Calculated properties

Within RPBE//rev-vdW-DF2, the bond-breaking step that turns adsorbed HCO into adsorbed CH plus oxygen adatom on Al/Ni-terminated NiAl(110) is found to have an activation energy (Ea) relative to the adsorbed reactant state of 0.80 eV.
the reaction Al(Me-amd)(CH3)2* → Al(CH3)2* + Me-amd* on Ru(0001) (Me-amd: N,N'-dimethylacetamidinate) was studied in rev-vdW-DF2 (remark: this method missed its lab check; a bond is so stretched that an adsorbate may be little more than its pieces), where its activation energy (Ea) relative to the adsorbed reactant state equals 0.40 eV.
the bond-breaking step that turns adsorbed CH₃CH₂CH₂CH₃ into adsorbed CH₃CH₂CH₂CH₂ plus hydrogen adatom on Al/Sc-terminated Al₃Sc(111) was studied in RPBE//rev-vdW-DF2 (remark: the reactant is unbound in this method, so this means little), where its activation energy (Ea) relative to the adsorbed reactant state equals 1.56 eV.
Within r²SCAN+rVV10//rev-vdW-DF2, the elementary step N(CH₃)₂* → CH₃NCH₂* + H* on the Ni-terminated (100) surface of δ-Ni₂Si (axes b < a < c) (remark: the same calculation in rev-vdW-DF2 missed its lab check) is found to have an activation energy (Ea) relative to the adsorbed reactant state of 0.86 eV.
the surface reaction AlH₂(Me-amd)(ads) → AlH₂(ads) + Me-amd(ads) on Ni(111) (Me-amd: N,N'-dimethylacetamidinate) was studied in RPBE//rev-vdW-DF2 (remark: a reactant or product has no intact minimum; further bonds break past the saddle), where its activation energy (Ea) relative to the adsorbed reactant state equals 1.26 eV and its ETS − E(gas-phase reactant) equals 0.57 eV.
Within r²SCAN+rVV10//rev-vdW-DF2, the reaction CH3NC(CH3)NCH2* → CH3NC(CH3)NCH* + H* on Co(0001) (remark: the same calculation in rev-vdW-DF2 missed its lab check) is found to have an activation energy (Ea) relative to the adsorbed reactant state of 0.26 eV and an ETS − E(gas-phase reactant) of -2.37 eV.
the bond-breaking step that turns adsorbed CH₂C into adsorbed CHC plus hydrogen adatom on Co/Si-terminated CoSi(100) was studied in RPBE//rev-vdW-DF2, where its activation energy (Ea) relative to the adsorbed reactant state equals 1.00 eV.
the reaction AlFI* → AlF* + I* on Al/Co-terminated CoAl(110) was studied in rev-vdW-DF2 (remark: this method missed its lab check; a bond is so stretched that an adsorbate may be little more than its pieces), where its activation energy (Ea) relative to the adsorbed reactant state equals 0.21 eV.